{"formula": "GeSe2", "sg": "P42/nmc", "xc": "TASK", "calculated excess of the least direct gap over the band gap in TASK [eV]": 0.17}
{"formula": "RbNaZn3O4", "sg": "Cm", "xc": "TASK", "calculated excess of the least direct gap over the band gap in TASK [eV]": 0.00}
{"formula": "AsHS2", "sg": "Cc", "xc": "TASK", "calculated excess of the least direct gap over the band gap in TASK [eV]": 0.00}
{"formula": "Y4TeS5", "sg": "C2/m", "xc": "TASK", "calculated excess of the least direct gap over the band gap in TASK [eV]": 0.00}
{"formula": "monoclinic ScOF", "sg": "P21/c", "xc": "TASK", "calculated excess of the least direct gap over the band gap in TASK [eV]": 0.10}
{"formula": "Ba3MgNb2O9", "sg": "P-3m1", "xc": "TASK", "calculated excess of the least direct gap over the band gap in TASK [eV]": 0.19}
{"formula": "zinc-blende GeSi", "xc": "TASK", "calculated excess of the least direct gap over the band gap in TASK [eV]": 1.69}
{"formula": "ZnSiAsP", "sg": "Cc", "xc": "TASK", "calculated excess of the least direct gap over the band gap in TASK [eV]": 0.00}
{"formula": "Mg2Ga2Se5", "sg": "P-3m1", "xc": "TASK", "calculated excess of the least direct gap over the band gap in TASK [eV]": 0.00}
{"formula": "SnGeO3", "sg": "R-3", "xc": "TASK", "calculated excess of the least direct gap over the band gap in TASK [eV]": 0.97}
{"formula": "RhAs2", "sg": "P21/c", "xc": "TASK", "calculated excess of the least direct gap over the band gap in TASK [eV]": 0.13}
{"formula": "Mg3CdS4", "sg": "P-43m", "xc": "TASK", "calculated excess of the least direct gap over the band gap in TASK [eV]": 0.00}